First-principles data

Task: estimate the r2SCAN + a Boltzmann size-effect model result for orthorhombic InNi2Lu2 (Cmmm, orthorhombic) ((110) top surface, current along [001], single crystal with fully diffuse surfaces, with the a axis shorter than b) (remark: not checked against measurements; its bulk resistivity comes from a calculation that missed its lab check).
Answer: resistivity of a 5 nm wide square wire at 295 K 22.2 micro-ohm cm, resistivity of a 10 nm wide square wire at 295 K 17.6 micro-ohm cm and resistivity of a 20 nm wide square wire at 295 K 14.9 micro-ohm cm

Q: What does r2SCAN + a Boltzmann size-effect model give for WPt2 (Immm) ((110) top surface, current along [1-11], single crystal with fully diffuse surfaces) (remark: not checked against measurements; its bulk resistivity comes from a calculation that missed its lab check)?
A: The resistivity of a 5 nm wide square wire at 295 K is 74.2 micro-ohm cm, the resistivity of a 10 nm wide square wire at 295 K is 52.8 micro-ohm cm and the resistivity of a 20 nm wide square wire at 295 K is 42.2 micro-ohm cm.

Q: What does PBEsol + a Boltzmann size-effect model give for orthorhombic IrTa (Pmma, orthorhombic) ((110) top surface, current along [001], single crystal with fully diffuse surfaces) (remark: not checked against measurements; its bulk resistivity comes from a calculation that missed its lab check; the lattice has imaginary phonons at 295 K in one or more functionals)?
A: The resistivity of a 5 nm wide square wire at 295 K is 39.2 micro-ohm cm, the resistivity of a 10 nm wide square wire at 295 K is 32.4 micro-ohm cm and the resistivity of a 20 nm wide square wire at 295 K is 29.1 micro-ohm cm.

Q: What does r2SCAN + a Boltzmann size-effect model give for orthorhombic GaPtSc (Pnma, orthorhombic) ((001) top surface, current along [010], single crystal with fully diffuse surfaces) (remark: not checked against measurements; its bulk resistivity comes from a calculation that missed its lab check)?
A: The resistivity of a 5 nm wide square wire at 295 K is 51.0 micro-ohm cm, the resistivity of a 10 nm wide square wire at 295 K is 38.7 micro-ohm cm and the resistivity of a 20 nm wide square wire at 295 K is 32.7 micro-ohm cm.